surface reaction CH2C_ads → CH2_ads + C_ads at the Co/Si-terminated (100) surface of CoSi by harmonic transition-state theory on optB88-vdW//rev-vdW-DF2 (remark: the same calculation in rev-vdW-DF2 missed its lab check on barriers) => log10 k_fwd (s⁻¹) at 200 °C -6.5, log10 k_fwd (s⁻¹) at 300 °C -3.1, log10 k_fwd (s⁻¹) at 400 °C -0.7
a-HfO2 functionalized with OH at 6.7 groups/nm², C atom (bonded to 2 H and 2 C; level with the adsorbate-free surface's top heavy atom) of intact adsorbed BuSH, coverage 0.84 × 10¹⁴ cm⁻² by r2SCAN ΔSCF on r2SCAN+rVV10 geometries (remark: its lab check passed, but had no case like this; one small patch, and a learned potential made the glass) => BE(C 1s) relative to E_vac of the surface prior to adsorption (single-line experimental calibration) 289.37 eV
otherwise H-covered Ge(111), reaction Cl* + H* → HCl(g) (recombinative desorption) at two neighbouring top atoms (Ge-Cl and Ge-H), 1.25 nm² cell by r2SCAN+rVV10 (remark: not checked against measurements) => reaction energy including product desorption 2.40 eV
gaseous SnCl2(SMe2), name: dichloro(dimethyl sulfide)tin by ωB97M-V//ωB97X-D3(BJ) => cation relaxation energy (E_relaxed − E_neutral geometry) -0.42 eV
gas-phase reaction InEt2(hmds) + H2O → InEt(hmds)(OH) + C2H6, hmds: bis(trimethylsilyl)amido by PBE0-D3(BJ) (remark: not checked against measurements; the barrier from the reactants' complex may be much higher) => apparent enthalpy barrier of the single step at 298 K, relative to infinitely separated reactants 47.0 kJ/mol, S(TS) − ΣS(separated reactants) at 298 K and 1 bar, one step -162 J/(mol K)
Zn substituting for one Mo atom at a depth of 5.2 Å in Mo(111) by rev-vdW-DF2 => Δz of Zn from the topmost clean-surface atoms (positive outward) -5.14 angstrom, off-site displacement of Zn 0.06 angstrom, shortest d(Zn–Mo) 2.70 angstrom, net Bader charge of Zn -0.17 e, Δr_max (host atoms) 0.04 angstrom
tetragonal P42/nmc ZrO2 with B substituting 6.25% of the cation sites and charge-compensating vacancies on 1.56% of the O sites, no applied stress, one SQS realization with cell contents Zr30B2O63 by HSE06 hybrid DFT (remark: not checked against measurements; the tetragonal cell is distorted, and is tetragonal only on average) => pseudocubic lattice parameter, shortest axis 5.091 angstrom, intermediate edge length of the pseudocubic cell 5.093 angstrom, longest cell edge in the pseudocubic setting 5.171 angstrom
Al3Ni in Pnma, Cl on Al's site, the 4c Al site by r2SCAN meta-GGA => relaxation volume V_rel calculated with a supercell of 192 lattice sites 8.8 Å^3, nearest defect atom–Ni distance 2.21 angstrom, off-center displacement of the Cl defect atom 0.57 angstrom, QTAIM charge of the Cl defect atom -0.87 e
reactant complex for gas-phase abstraction from ZnCl2 by atomic hydrogen to give ZnCl and HCl, calculated as a doublet by r2SCAN-D4//ωB97X-D3(BJ) (remark: not checked against measurements) => H(298 K) − ΣH(free reactants, 298 K) -25.6 kJ/mol
monoclinic (P21/c) Hf0.5Zr0.5O2 with Sc on 12.5% of the cation sites and compensating vacancies on 3.12% of the O sites, clamped to the polar phase's (001) plane at +2% biaxial strain, in its own lowest orientation, one quasi-random Hf14Zr14Sc4O62 cell by r2SCAN+rVV10 => Bader charge of Sc (average) 2.11 e, Bader charge of Hf (average) 2.71 e, Bader charge of Zr (average) 2.68 e, Bader charge of O (average) -1.35 e
gaseous P4, name: tetraphosphorus by binary-encounter-Bethe (BEB) theory on Hartree-Fock orbitals with an ωB97M-V threshold (remark: not checked against measurements) => electron-impact total ionization cross section (TICS) at 70 eV 14.2 Å², electron-impact total ionization cross section (TICS) at 100 eV 12.9 Å², electron-impact total ionization cross section (TICS) at 200 eV 9.36 Å², electron-impact total ionization cross section (TICS) at 500 eV 5.11 Å², electron-impact total ionization cross section (TICS) at 1000 eV 3.01 Å²
(10-10) 180° domain wall in wurtzite ZnSe, IDB* (zigzag) inversion domain wall, biaxial strain +3% normal to the polar axis by r2SCAN+rVV10 (remark: not checked against measurements) => areal energy density of the domain wall 114 mJ/m², activation energy per unit area for moving the entire domain wall one step 198.8 mJ/m², field needed to eliminate the energy barrier to moving the whole wall at 0 K 23 MV/cm, polarization difference across the domain wall 109.5 μC/cm2